Calculated properties

Formula; Symmetry; Theory; Result
Ruddlesden–Popper Ba3Hf2S7; I4/mmm; r2SCAN+rVV10; "electron DOS mass m_de 0.70 mₑ; effective conduction band density of states (300 K) 1.5e+19 cm⁻³; energy of the next conduction band above the lowest one 0.08 eV; hole mass 1.1 mₑ; m_dh* 1.9 mₑ; N_V (300 K) 6.7e+19 cm⁻³"
GaPuF6; R-3m; r²SCAN; "electron DOS mass m_de 8.6 mₑ; effective conduction band density of states (300 K) 6.3e+20 cm⁻³; E(next same-spin CB) − E(lowest CB) 0.00 eV; energy offset to the CBM of the other spin channel 1.45 eV; m_dh* 29 mₑ; N_V (300 K) 3.9e+21 cm⁻³"
CaPtV2O8; P-3m1; r²SCAN; "electron DOS mass m_de 14 mₑ; effective conduction band density of states (300 K) 1.3e+21 cm⁻³; energy of the next conduction band above the lowest one 0.00 eV; hole mass 2.1 mₑ; m_dh* 4.3 mₑ; N_V (300 K) 2.3e+20 cm⁻³"
Ag2AuNpCl8; P-1; r2SCAN+rVV10; "electron DOS mass m_de 11 mₑ; effective conduction band density of states (300 K) 9e+20 cm⁻³; E(next same-spin CB) − E(lowest CB) 0.47 eV; hole mass 11 mₑ; m_dh* 7.5 mₑ; N_V (300 K) 5.2e+20 cm⁻³"
RbLiMnCl4; P2_1/m; r2SCAN+U+rVV10; "electron DOS mass m_de 7.2 mₑ; effective conduction band density of states (300 K) 4.8e+20 cm⁻³; E(next same-spin CB) − E(lowest CB) 0.03 eV; hole mass 14 mₑ; m_dh* 13 mₑ; N_V (300 K) 1.2e+21 cm⁻³"
Cs3SmEr2Se6; C2/m; r2SCAN+rVV10; "electron DOS mass m_de 1.2 mₑ; effective conduction band density of states (300 K) 3.1e+19 cm⁻³; energy of the next conduction band above the lowest one 0.51 eV; hole mass 0.77 mₑ; m_dh* 1.5 mₑ; N_V (300 K) 4.5e+19 cm⁻³"
RbMgH2F; P4/mmm; r²SCAN; "electron DOS mass m_de 0.44 mₑ; effective conduction band density of states (300 K) 7.4e+18 cm⁻³; energy of the next conduction band above the lowest one 1.02 eV; hole mass 0.74 mₑ; m_dh* 0.81 mₑ; N_V (300 K) 1.8e+19 cm⁻³"
C10H8FNO4; P-1; r2SCAN+rVV10; "electron DOS mass m_de 8.0 mₑ; effective conduction band density of states (300 K) 5.7e+20 cm⁻³; energy of the next conduction band above the lowest one 0.02 eV; hole mass 5.1 mₑ; m_dh* 5.8 mₑ; N_V (300 K) 3.5e+20 cm⁻³"